Computed values

Y4InSe3 [I4/mmm], (100) slab, 14.5 Å slab / DFT (PBEsol) / work function Φ: 3.34 eV
Ta4Al5 [I4/mmm], (100) surface, 8.8 Å film / hybrid DFT (HSE06) / work function Φ: 3.86 eV
V7Pt [I4/mmm], (100) slab, 8.4 Å slab / r2SCAN+SOC / work function Φ: 4.76 eV
YbZnPb, (10-10)-oriented film, t ≈ 8 Å, outermost Zn atoms replaced with Hg / DFT (r2SCAN) / work function Φ: 4.38 eV
CaRu2C2 [I4/mmm], (100) slab, 7.5 Å slab / DFT (PBEsol) / work function Φ: 4.49 eV
SrCaNi3 [P3m1], (11-20) slab, 4.0 Å slab / DFT (PBEsol) / work function Φ: 3.25 eV
Ba4Sr3Ca2 [C2/m], (010) slab, 6.7 Å slab / DFT (PBEsol) / work function Φ: 2.52 eV
SrSc4Ni5 [P4/mmm], (110) surface, 4.5 Å film / DFT (PBEsol) / work function Φ: 2.94 eV